a-InGaZnO4 obtained at a quenching rate of 3 K ps⁻¹, In atom (bonded to 5 O at 2.09 to 2.19 Å), defect-free, quenched sample 8
functional: HSE06 on r²SCAN geometries
remark: such values missed their lab check, which had only other elements; a learned potential made the glass; the sign means little, as η is near 1
¹¹⁵In quadrupolar coupling constant C_Q: 166 MHz

wurtzite GaN, antimony on the gallium site, charge +1, spin 1/2, about C3v symmetry, nucleus: Ga with 4 N at 1.93 to 1.96 Å, 1.96 Å from the atom with the most spin, mean of 3 alike
functional: PBEsol on HSE06 geometries
remark: the isotropic part lacks core polarization
Fermi contact term for ⁶⁹Ga: -5.41 MHz
dipolar hyperfine coupling T(⁶⁹Ga) (A∥ = A_iso + 2T): 1.24 MHz

Rh [Fm-3m], unsupported (111) film with a thickness of 1.1 nm, made, 5 atomic layers, with 8 N atoms/nm² adsorbed in an ordered layer on the top face
functional: r2SCAN meta-GGA
remark: magnetic here, unlike the bulk, perhaps spuriously; functionals differ widely on its moments; the adsorbed layer is unstable against desorbing as molecules
highest atom-resolved magnetic moment: 0.46 μ_B
lowest site magnetic moment (largest moment taken as positive): -0.13 μ_B
signed sum of atomic magnetic moments in the 11-atom cell: 0.82 μ_B

substrate-free Hf0.5Zr0.5O2 film 5 cation layers thick, cut parallel to the (-111) plane of the monoclinic P21/c crystal, Hf and Zr in alternate planes, bare
functional: r²SCAN+rVV10
remark: not checked against measurements
average bond distance in metal layer 1 counting inward from the surface (mean of top and bottom): 2.114 Å
average bond distance in metal layer 2 counting inward from the surface (mean of top and bottom): 2.134 Å
average bond distance in metal layer 3 counting inward from the surface (mean of top and bottom): 2.133 Å

RhSi [Pnma], nitrogen interstitial, under 1 bar each of NH3 and H2, if no compound forms
functional: RPBE on rescaled r²SCAN geometries
remark: not checked against measurements
base-10 logarithm of the solid solubility of nitrogen at 100 °C in atoms per matrix atom: -38.0
base-10 logarithm of the solid solubility of nitrogen at 400 °C in atoms per matrix atom: -20.7
base-10 logarithm of the solid solubility of nitrogen at 800 °C in atoms per matrix atom: -12.5

W(C2H5)F adsorbed on the W (110) facet
functional: optB88-vdW//rev-vdW-DF2
remark: the same calculation in rev-vdW-DF2 missed its lab check
reaction energy to form it from solid tungsten and gaseous CH4, HF and H2: -0.16 eV

the intermediate in the aqueous cleavage of the B-O bond of [B(OH)3-OH]⁻ by H2O2 (keeping its O-O bond), 3 further explicit waters, etchant at 1 mol/L, dissociative path; at this point: with the bond broken and nothing in its place
functional: ωB97M-V/SMD//B3LYP-D4
IAO charge on the central B atom: 0.96 e
charge of the departing O atom in the intrinsic atomic orbital basis: -0.82 e

one Pd atom on a perfect GaS monolayer without a substrate, at the transition state for passing through
functional: r²SCAN+rVV10
distortion energy of the sheet: 1.07 eV

Ca and Si co-doped wurtzite AlN (16.7% and 16.7% of cation sites, respectively), (0001) film at +3% biaxial strain, one quasi-random Al32Ca8Si8N48 cell, single domain
functional: r2SCAN meta-GGA
remark: not checked against measurements
stiffness coefficient C11: 261 GPa
stiffness coefficient C12: 91 GPa
stiffness coefficient C13: 94 GPa
stiffness coefficient C33: 248 GPa
stiffness coefficient C44: 103 GPa

BBrI⁺ formation from gas-phase BBr2I (e⁻ + BBr2I → BBrI⁺ + Br + 2e⁻)
functional: r²SCAN-D4//ωB97X-D3(BJ)
remark: not checked against measurements
thermodynamic energy threshold E_thr at 0 K: 11.15 eV

HF adsorbed on Si-terminated IrSi(011) (axes b < a < c)
functional: RPBE//rev-vdW-DF2
remark: the same calculation in rev-vdW-DF2 missed its lab check on binding energies
Gibbs free energy change on adsorption (harmonic) at 200 °C and 10 Pa: 0.82 eV
Gibbs free energy change on adsorption (harmonic) at 300 °C and 10 Pa: 1.01 eV
Gibbs free energy change on adsorption (harmonic) at 400 °C and 10 Pa: 1.19 eV

oxidative attack of aqueous HO2⁻ on the Si–Ge bond of the SiH(GeH3)2–GeH3 cluster model of SiGe, 3 further explicit waters, etchant at 1 mol/L, multistep oxidation
functional: ωB97M-V/SMD//B3LYP-D4
remark: this method missed its lab check
ΔEel(separated reactants → reactant complex): -27.5 kJ mol⁻¹
electronic energy of the first transition state (Si-O bond formation) relative to the separated reactants: -24.6 kJ mol⁻¹
electronic energy of INT (adduct) relative to infinitely separated reactants: -39.4 kJ mol⁻¹
electronic energy of the second transition state relative to the separated reactants (Ge-O forms, Si-Ge breaks and O-O breaks): 12.0 kJ/mol
ΔE_elec of the product complex vs. separated reactants: -464.5 kJ mol⁻¹

Sb cluster with 2 atoms on Cu(111), unreacted with the surface
functional: r²SCAN+rVV10
remark: this method missed its lab check
energy of the heaped or upright form less the flat-lying form: 2.34 eV

gas-phase reaction Ru(C2H5)Cp(CO)2 + C6H5OH → Ru(OC6H5)(C2H5)(CO)2 + CpH, second reactant: a molecular model of a phenolic hydroxyl; surface modeled: an oxidised carbon mask, or a resist
functional: transition-state theory with Eckart tunneling on r²SCAN-D4//ωB97X-D3(BJ)
remark: not checked against measurements; part of the path wasn't followed, so the barrier may be higher
log₁₀ of the second-order rate constant (cm³ molecule⁻¹ s⁻¹) in the infinite-pressure limit at 100 °C: -28.1
log₁₀ of the second-order rate constant (cm³ molecule⁻¹ s⁻¹) in the infinite-pressure limit at 200 °C: -25.6
log₁₀ of the second-order rate constant (cm³ molecule⁻¹ s⁻¹) in the infinite-pressure limit at 300 °C: -23.9
log₁₀ of the second-order rate constant (cm³ molecule⁻¹ s⁻¹) in the infinite-pressure limit at 400 °C: -22.7

the gas-phase oxidative addition Ru(Me-amd)2(CO) + H2O → RuH(Me-amd)2(OH)(CO), Me-amd: N,N'-dimethylacetamidinate
functional: transition-state theory with Eckart tunneling on ωB97M-V//ωB97X-D3(BJ)
remark: this method missed its lab check on rates; part of the path wasn't followed, so the barrier may be higher; may be far slower at low pressure
log10 of the per-collision reaction probability at 100 °C in the high-pressure limit: -17.4
log10 of the per-collision reaction probability at 200 °C in the high-pressure limit: -14.7
log10 of the per-collision reaction probability at 300 °C in the high-pressure limit: -13.0
log10 of the per-collision reaction probability at 400 °C in the high-pressure limit: -11.7

cassiterite (SnO2), ruthenium interstitial
functional: r²SCAN with HSE06 band edges
remark: a lower state may be missing; an unsure finite-size correction; such peaks were too low in GaN
peak photon energy emitted if hole capture by the +2 charge state is radiative: 0.91 eV